First-principles data

Calculations on the oxygen-sulfur pair (Oᵢ–S_Si) in c-Si (charge +1, spin 1/2, about C1 symmetry, nucleus: Si with 4 Si at 2.35 to 2.36 Å, 3.64 Å from the atom with the most spin) with r2SCAN on HSE06 geometries yield an atomic spin population (Voronoi partitioning) of 0.029 electrons.